compound & space group & system & method & remark & indium-115 isotropic HFC constant [MHz] & anisotropic ¹¹⁵In hyperfine interaction constant b (A∥ = a + 2b) [MHz] \\
\hline
InGaZnO$_{4}$ & P2/m, no. 10 & defect pair of substitutional Sn on the In site and a missing In atom, Ga and Zn ordered in rows, charge -1, spin 1/2, on the In site with 6 O at a mean 2.19 Å and the In site with 6 O at a mean 2.19 Å, about C1 symmetry, nucleus: In with 6 O at 2.11 to 2.27 Å, 3.98 Å from the atom with the most spin & PBEsol on HSE06 geometries & the isotropic part lacks core polarization & -13.1 & 0.12 \\
bixbyite In$_{2}$O$_{3}$ & Ia$\bar{3}$, no. 206 & defect pair of substitutional Zn on the In site and substitutional Zr on the In site, charge +1, spin 1/2, on the In site with 6 O at a mean 2.19 Å and the In site with 6 O at a mean 2.19 Å, about C1 symmetry, nucleus: In with 6 O at 2.14 to 2.27 Å, 2.27 Å from the atom with the most spin & PBEsol on HSE06 geometries & the isotropic part lacks core polarization & -63.0 & -1.64 \\
InP & - & defect pair of substitutional S on the P site and a missing In atom, charge 0, spin 1, about Cs symmetry, nucleus: In with 4 P at 2.54 to 2.57 Å, 2.56 Å from the atom with the most spin, mean of 2 alike & r²SCAN on HSE06 geometries & the ground state is unsure; the isotropic part lacks core polarization; in a test radical the isotropic part was over 25% off the all-electron value & -46.2 & -0.93 \\
wurtzite GaN & P63mc & F on N's site next to In on Ga's site, charge +1, spin 1/2, about Cs symmetry, nucleus: In with 3 N at 2.12 Å, part of the defect and with the most spin & PBEsol on HSE06 geometries & this charge is never the stable one; the isotropic part lacks core polarization & 2963 & 102 \\
ZnO & - & defect pair of substitutional Ag on the Zn site and substitutional In on the Zn site, charge +1, spin 1/2, about C1 symmetry, nucleus: In with 4 O at 2.01 to 2.06 Å, part of the defect, 3.55 Å from the atom with the most spin & DD-PBE0 on HSE06 geometries & rough, as it's sensitive to the k-mesh; the isotropic part lacks core polarization & -3.96 & -0.26 \\